{"formula": "BC18O2F15", "sg": "P-1, triclinic", "xc": "hybrid DFT (HSE06)", "calculated minimum vertical gap between the valence and conduction bands [eV]": 4.83}
{"formula": "NdThGeTaO8", "sg": "C2, monoclinic", "xc": "DFT (r2SCAN)", "remark": "4f levels left out", "calculated minimum vertical gap between the valence and conduction bands [eV]": 4.77}
{"formula": "ordered Mg0.5Hg0.5In2Se4", "sg": "F-43m, cubic", "xc": "hybrid DFT (HSE06)", "calculated minimum vertical gap between the valence and conduction bands [eV]": 1.02, "calculated fundamental gap including spin–orbit effects [eV]": 0.79}
{"formula": "SrSiO3", "sg": "P-1", "xc": "hybrid DFT (HSE06)", "calculated minimum vertical gap between the valence and conduction bands [eV]": 6.19, "calculated fundamental gap including spin–orbit effects [eV]": 6.19}
{"formula": "calcium titanium tantalum nitride CaTi2Ta4N10", "sg": "Amm2, orthorhombic", "xc": "DFT (r2SCAN)", "calculated minimum vertical gap between the valence and conduction bands [eV]": 1.53}
{"formula": "HfZr3TiTcSe12", "sg": "P1", "xc": "hybrid DFT (HSE06)", "calculated minimum vertical gap between the valence and conduction bands [eV]": 0.89}
{"formula": "BeGeAs2", "sg": "Pna21, orthorhombic", "xc": "hybrid DFT (HSE06)", "calculated minimum vertical gap between the valence and conduction bands [eV]": 1.46}
{"formula": "ordered Sr0.25Ca0.75CuN", "sg": "P-42m, tetragonal", "xc": "hybrid DFT (HSE06)", "calculated minimum vertical gap between the valence and conduction bands [eV]": 1.25, "calculated fundamental gap including spin–orbit effects [eV]": 1.21}